DFT results

| Crystal | Space group | Case | Functional | Remark | Isotropic ¹⁹F hyperfine coupling a [MHz] | Axial ¹⁹F hyperfine coupling b (A∥ = a + 2b) [MHz] | Net spin on the atom (in its Voronoi cell) [electrons] |
|---|---|---|---|---|---|---|---|
| alpha-Al2O3 | R-3c, rhombohedral | Ca_Al–F_O pair, charge -1, spin 1/2, about C1 symmetry, nucleus: F with 1 Al at 1.72 Å and 1 Ca at 2.09 Å, part of the defect, 2.66 Å from the atom with the most spin | DD-PBE0 on HSE06 geometries | this charge is never the stable one | 984 | 124 | 0.136 |